First-principles data

## abstraction Sn(CH3)4(g) + CH3(g) → Sn(CH2)(CH3)3(g) + CH4(g)
r²SCAN-D4//ωB97X-D3(BJ) results
enthalpy change from reactants to products at 298 K: -9.9 kJ/mol

## gas-phase silylation Ti(N(CH3)2)2Cl2 + Si2H6 → Ti(N(CH3)2)(SiH3)Cl2 + SiH3N(CH3)2
PBE0-D3(BJ)//ωB97X-D3(BJ) results
remark: not checked against measurements
enthalpy change from reactants to products at 298 K: 70.8 kJ/mol